First-principles data

The reaction O-H* + SiMe(NMe2)3 → O-SiMe(NMe2)2* + HNMe2 (SiMe(NMe2)3 = tris(dimethylamino)(methyl)silane) on SiOCH model surface of methylated a-SiO2 (2.8 Si-CH3/nm², 1.4 OH/nm²) (1.45 nm² slab cell, gas phase at 10 Pa) was studied in transition-state theory on rev-vdW-DF2//r2SCAN+rVV10 (remark: this method missed its lab check on sticking probabilities; one patch of a glass that a learned potential made; the slab may have a lower form), where its log10 of the net rate per site in s⁻¹ at 150 °C, for this reaction in the absence of competing ones equals -2.4, its log10 of the net rate per site in s⁻¹ at 250 °C, for this reaction in the absence of competing ones equals -2.7, its log10 of the net rate per site in s⁻¹ at 350 °C, for this reaction in the absence of competing ones equals -2.9 and its log10 of the net rate per site in s⁻¹ at 450 °C, for this reaction in the absence of competing ones equals -3.0.